PBEsol run on AuSbV2O7 (space group #5), +3% (001) biaxial strain, out-of-plane dimension fixed finished: ⟨dNN⟩ = 1.767 Å, shortest center-to-vertex distance in the Au coordination polyhedron = 2.016 Å, longest center-to-vertex distance in the Au coordination polyhedron = 2.016 Å
PBEsol run on GeSSe, free-standing 2D crystal, cell parameters taken from SnSSe finished: ⟨dNN⟩ = 2.541 Å, vertical distance between the top and bottom atoms = 2.759 Å, average Ge-site bond length (6 nearest neighbors) = 2.553 Å
r2SCAN run on zinc gallium aluminum oxide Zn6GaAl3O12 (space group #8), +2% (001) biaxial strain, out-of-plane dimension fixed finished: ⟨dNN⟩ = 1.950 Å, shortest center-to-vertex distance in the Al coordination polyhedron = 1.775 Å, longest center-to-vertex distance in the Al coordination polyhedron = 2.062 Å
PBE run on Ti2TaC2Si (space group P63mc), +2.25% biaxial strain in the (0001) plane, other dimensions held finished: ⟨dNN⟩ = 2.263 Å, shortest center-to-vertex distance in the Ti coordination polyhedron = 2.135 Å, longest center-to-vertex distance in the Ti coordination polyhedron = 2.234 Å
r2SCAN run on ZrHf7Si8 (space group Pmmm), on the lattice of ZrTi7Si8 finished: ⟨dNN⟩ = 2.653 Å, average Hf-site bond length (12 nearest neighbors) = 2.768 Å
rev-vdW-DF2 run on Sc2Ge2Te5 (space group P-3m1), -3.6% uniaxial strain along [0001], other dimensions held finished: ⟨dNN⟩ = 2.896 Å, shortest center-to-vertex distance in the Te coordination polyhedron = 2.830 Å, longest center-to-vertex distance in the Te coordination polyhedron = 3.034 Å
PBEsol run on hafnium titanium niobium nitride Hf2TiNb4N7 (space group #44), shear strain of +2.25% between the [100] and [001] directions finished: ⟨dNN⟩ = 2.150 Å, shortest center-to-vertex distance in the Hf coordination polyhedron = 2.154 Å, longest center-to-vertex distance in the Hf coordination polyhedron = 2.203 Å
PBEsol run on lithium silicide Li2Si (space group #166), -3% strain along [0001], no Poisson relaxation finished: ⟨dNN⟩ = 2.465 Å, shortest center-to-vertex distance in the Li coordination polyhedron = 2.541 Å, longest center-to-vertex distance in the Li coordination polyhedron = 3.102 Å
PBE run on scandium gallium aluminum nitride ScGaAlN3 (space group #156), shear strain of +5.4% between the [1-100] and [11-20] directions finished: ⟨dNN⟩ = 2.088 Å, shortest center-to-vertex distance in the Sc coordination polyhedron = 2.187 Å, longest center-to-vertex distance in the Sc coordination polyhedron = 2.223 Å
PBEsol run on InP (space group P63mc), on the lattice of InAs finished: ⟨dNN⟩ = 2.634 Å, average P-site bond length (4 nearest neighbors) = 2.637 Å
r2SCAN run on tin lead germanide SnPbGe2 (space group #31), -3% (001) biaxial strain, out-of-plane dimension fixed finished: ⟨dNN⟩ = 2.625 Å, shortest center-to-vertex distance in the Pb coordination polyhedron = 2.675 Å, longest center-to-vertex distance in the Pb coordination polyhedron = 2.687 Å
PBE+D3(BJ) run on MoSSe (space group #8), -3.6% (100) biaxial strain, out-of-plane dimension fixed finished: ⟨dNN⟩ = 2.419 Å, shortest center-to-vertex distance in the Mo coordination polyhedron = 2.372 Å, longest center-to-vertex distance in the Mo coordination polyhedron = 2.508 Å